Computed values

When rhombohedral La₃EuZr₄O₁₄ [R3̄m] is calculated with HSE06, the calculated lowest direct bandgap is 3.06 eV.
When trigonal Ba₂Sr₄N₃I₃ [P3̄m1] is calculated with r2SCAN+rVV10, the calculated lowest direct bandgap is 1.24 eV and the calculated Eg (with SOC) is 1.24 eV.
When orthorhombic K₂TeOF₄ [Cmcm] is calculated with GW (G0W0@r2SCAN), the calculated lowest direct bandgap is 8.47 eV, the Z factor at the valence band edge is 0.79, the renormalisation factor Z at the conduction-band minimum is 0.85, the calculated Eg (with SOC) is 8.35 eV and the calculated minimum direct band gap with spin-orbit coupling is 8.41 eV.
We ran r²SCAN on orthorhombic BaSeO₃ [Pnma] and found that its calculated lowest direct bandgap is 4.60 eV.
We ran HSE06 on V2Sb(PO4)3 [C2/c] and found that its calculated lowest direct bandgap is 3.21 eV and its calculated Eg (with SOC) is 3.12 eV.
We ran r2SCAN+U on KPu(PO4)2 [C2/m] and found that its calculated lowest direct bandgap is 1.10 eV and its calculated Eg (with SOC) is 1.14 eV.
When monoclinic Ag₆Si₂O₇ [P2₁] is calculated with HSE06, the calculated lowest direct bandgap is 1.81 eV and the calculated Eg (with SOC) is 1.48 eV.
We ran HSE06 on C32H36AsClNO4Rh [P1] and found that its calculated lowest direct bandgap is 4.05 eV and its calculated Eg (with SOC) is 4.03 eV.